compound  symmetry  case  theory  remark  DOS within ~0.2 eV of E_F [states/eV per atom]
AlRu  No. 99  on the lattice of AgAl  mBEEF  doubtful: a control may not isolate what it is meant to, or may not be quite as described  0.746